Os2NbLu (P4/mmm) by r2SCAN meta-GGA -> colour CIELAB (L*) 80, colour CIELAB (a*) 0.00, colour CIELAB (b*) 0.00, colour CIELAB (C*) 0.00
ZnRh3 (I4/mmm) by r2SCAN meta-GGA -> energy of formation -0.2 eV/atom